r2SCAN+rVV10 gives orthorhombic CoMoTeO<sub>6</sub> (P2<sub>1</sub>2<sub>1</sub>2, orthorhombic) a magnetization M of 0.00 μB per atom.
r²SCAN gives BeP2O5F2 (I213) a magnetization M of 0.00 μB per atom.
r²SCAN predicts that hexagonal ThCo<sub>2</sub> (P6/mmm, hexagonal) has a formation energy per atom of -0.08 eV/atom.
r2SCAN+U gives Li2Fe3RuO8 (C2/m) a cell volume per atom of 10.3 Å³ per atom.
r²SCAN gives trigonal La<sub>2</sub>AsH<sub>3</sub> (P-3m1, trigonal) a volumetric mass density of 5.82 g/cm³ and a cohesive energy (E<sub>coh</sub>) of 4.05 eV/atom.
PBE predicts that orthorhombic Be<sub>4</sub>AlPS<sub>4</sub> (Imm2, orthorhombic) has a cell volume per atom of 15.8 Å³ per atom.
r²SCAN gives tetragonal Mn<sub>5</sub>Ga<sub>4</sub>Al (P4/mmm, tetragonal) a cell volume per atom of 14.1 Å³ per atom.
r²SCAN predicts that rhombohedral Li<sub>6</sub>YAlO<sub>6</sub> (R3, rhombohedral) has a cell volume per atom of 9.6 Å³ per atom.
r²SCAN predicts that trigonal NaTlPdF<sub>6</sub> (P-31c, trigonal) has a cell volume per atom of 14.2 Å³ per atom.
r²SCAN predicts that TiNiGa (P-62m) has a formation energy per atom of -0.58 eV/atom.
r²SCAN predicts that hexagonal Ni<sub>2</sub>SbTe (P-6m2, hexagonal) has a formation energy per atom of -0.20 eV/atom.
r²SCAN predicts that Cr1 O6 Ru1 Sr2 (Cmc2_1) has a formation energy ΔE<sub>cp</sub> relative to the most competing phases of 25 meV atom⁻¹.
rev-vdW-DF2 predicts that monoclinic K<sub>2</sub>Ta<sub>3</sub>I<sub>9</sub> (C2/m, monoclinic) has a cell volume per atom of 35.8 Å³ per atom.
rev-vdW-DF2 gives orthorhombic PbO (Cmce, orthorhombic) a magnetization M of 0.00 μB per atom.
PBE predicts that Ta4Fe5Si3 (Amm2) has a formation energy per atom of -0.53 eV/atom.
r2SCAN+rVV10 gives tetragonal RbSn<sub>2</sub>Cl<sub>5</sub> (I4/mcm, tetragonal) (remark: or more) a largest principal value of the conduction-band effective mass tensor of 50 m₀.
r2SCAN+U gives triclinic Cu<sub>3</sub>Ti<sub>2</sub>F<sub>14</sub> (P-1, triclinic) a cell volume per atom of 16.2 Å³ per atom.
PBE predicts that rhombohedral RbGdSe<sub>2</sub> (R-3m, rhombohedral) has a volumetric mass density of 5.22 g/cm³, a formation energy ΔE<sub>cp</sub> relative to the most competing phases of -165 meV atom⁻¹ and a cohesive energy (E<sub>coh</sub>) of 4.18 eV/atom.
HSE06 gives olivine NaMnPO4 (Pnma) a largest atom-resolved magnetic moment of 4.23 μ_B, a saturation magnetization of 0.00 T and a FM stabilisation energy against the most favourable competing order of -12 meV per magnetic atom.
r²SCAN predicts that tetragonal Rb<sub>2</sub>TeO<sub>4</sub> (I4/mmm, tetragonal) has a formation energy per atom of -1.49 eV/atom.
r²SCAN predicts that B2 Li2 O5 Zn1 (Cm) has a cell volume per atom of 9.4 Å³ per atom.
r2SCAN+U predicts that monoclinic KV<sub>4</sub>O<sub>10</sub> (C2/m, monoclinic) has a volumetric mass density of 3.36 g/cm³, a formation energy ΔE<sub>cp</sub> relative to the most competing phases of 4 meV atom⁻¹ and an electronic density of states at the Fermi level N(E<sub>F</sub>) of 0.14 per eV per atom.
r²SCAN gives tetragonal LaOsGe<sub>3</sub> (I4mm, tetragonal) a cell volume per atom of 20.2 Å³ per atom.
r²SCAN predicts that orthorhombic V<sub>5</sub>Co<sub>2</sub>B<sub>12</sub> (Immm, orthorhombic) has a magnetization M of 0.00 μB per atom.